dehydrated amorphous SiO$_{2}$ with strained, exposed Si sites and 1.4 free OH/nm², N atom (in C2H6N; bonded to 2 C, and to Si of the surface) of reacted Ta(NMe2)5 (split into C8H24N4Ta (on O) and C2H6N (on Si)), θ = 0.69 nm⁻² by PBEsol ΔSCF on r2SCAN+rVV10 geometries (remark: not checked against measurements; one small patch, and a learned potential made the glass; the surface is metastable, as it has a lower form; other products may be lower) -> core-level N 1s binding-energy shift (relative to N bonded to 2 C and Ta in gaseous Ta(NMe2)5, the mean over its unlike such atoms) 1.59 eV